Computed values

Pt3As (#139) / PBEsol (remark: doubtful: it includes the strain energy of another functional's geometry) / heat of formation -0.03 eV/atom
Sb2Se2Te, free-standing 2D crystal, 180°-twisted bilayer, Se-on-Se stacking / HSE06@PBE / theoretical bandgap 0.56 eV
HfTiCN (#12), SL with (m, n) = (1, 1) / r2SCAN+rVV10 / D(E) averaged from about 0.4 eV below to about 0.4 eV above EF 0.291 states/eV per atom
ScLuO3 (#156) / PBE / hole conductivity effective mass (directional harmonic mean) 0.805 m0
PbI2, free-standing 2D crystal, bilayer, 180° twist, I above subsurface I / r2SCAN+D3(BJ) / EA 3.73 eV
CuCoNiGe2 (#6), SL with (m, n) = (2, 2) / PBE (remark: doubtful: the result may have an error that comes from the set-up or the analysis) / average distance from Co to its 10 nearest neighbors 2.495 Å / average distance from Ni to its 10 nearest neighbors 2.501 Å
IrPtNi2GeSi3 (#6), SL with (m, n) = (2, 2) / PBEsol / average distance from Pt to its 10 nearest neighbors 2.630 Å / average distance from Ir to its 10 nearest neighbors 2.604 Å
CuRh (#166), SL with (m, n) = (1, 1) / WC (remark: doubtful) / D(E) averaged from about 0.4 eV below to about 0.4 eV above EF 1.133 states/eV per atom